{"compound": "clean (100) surface of TiN", "system": "Mo(CO)6 adsorbed on a full inhibitor layer of pyridine (bound by pyridine → C5H4N* + ½ H2; 4.5 per nm²), 1.78 nm² cell, gas at 10 Pa", "method": "transition-state theory on optB88-vdW//r2SCAN+rVV10", "remark": "not checked against measurements; its electronic state is in doubt; with estimated vibrations", "common logarithm of the fraction of sites occupied by the intact molecule at equilibrium at 250 °C, disregarding reactions": -7.7}